Simulation summary

Co<sub>7</sub>Sn [Fm-3m]
functional: SCAN
net magnetization: 1.4 μB per atom

Mn<sub>5</sub>PtCo<sub>6</sub> [Cmmm]
functional: DFT (PBEsol)
net magnetization: 1.8 μB per atom

BaAl<sub>2</sub>V<sub>2</sub>O<sub>8</sub> [P-3]
functional: r2SCAN meta-GGA
net magnetization: 0.2 μB per atom

VRhAuZn [I-4m2], in the TaRhAuZn lattice
functional: r2SCAN meta-GGA
net magnetization: 0.5 μB per atom

Mn<sub>5</sub>Pt [Cmmm], shear strain of +1.12% between the [001] and [100] directions
functional: r2SCAN meta-GGA
net magnetization: 0.0 μB per atom

TaCo<sub>5</sub> [Cmmm], FM spin arrangement
functional: DFT (PBEsol)
net magnetization: 0.8 μB per atom

BaVCoP<sub>2</sub> [I-4m2]
functional: DFT-LDA
net magnetization: 0.1 μB per atom

BaOsF6 [R-3m]
functional: r2SCAN+D3(BJ)-ATM
net magnetization: 0.2 μB per atom

FeHg<sub>2</sub>Al<sub>3</sub>Ga<sub>3</sub> [P-62m]
functional: MS-B86bl
net magnetization: 0.1 μB per atom

Ti<sub>4</sub>CoAu<sub>8</sub>Al<sub>3</sub> [P4/mmm], under 8 GPa pressure
functional: HSEsol
net magnetization: 0.4 μB per atom

MnCu4Al5 [P4/mmm]
functional: DFT (PBEsol)
net magnetization: 0.1 μB per atom

manganese diselenide (MnSe<sub>2</sub>) [P-3m1], magnetic ordering: UUD
functional: r2SCAN+rVV10
net magnetization: 0.3 μB per atom
experimental value: MnSe2 (P-3m1): saturation moment per atom 1.3 μB (monolayer, film, approximate, MBE-grown on GaSe-seeded GaAs)